Calculated properties

| crystal | case | functional | remark | initial-state B 1s binding-energy shift from the perfect crystal (mean over 2 atoms 2.9 Å from the defect's centre) [eV] | initial-state B 1s binding-energy shift from the perfect crystal (mean over 2 atoms 3.0 Å from the defect's centre) [eV] | initial-state B 1s binding-energy shift from the perfect crystal (mean over 2 atoms 3.8 Å from the defect's centre) [eV] | initial-state B 1s binding-energy shift from the perfect crystal (mean over 2 atoms 4.5 Å from the defect's centre, the lower in value of 2 sorts there) [eV] | initial-state B 1s binding-energy shift from the perfect crystal (one atom 4.5 Å from the defect's centre, the higher in value of 2 sorts there) [eV] | initial-state B 1s binding-energy shift from the perfect crystal (one atom 5.0 Å from the defect's centre) [eV] |
|---|---|---|---|---|---|---|---|---|---|
| zinc-blende boron arsenide | arsenic-vacancy pair (As_B–V_B), charge state -1 | r²SCAN | such values missed their lab check, which had only other elements; one k-point can split like atoms by about 0.3 eV | -0.48 | -0.44 | -0.68 | -0.67 | -0.03 | -0.37 |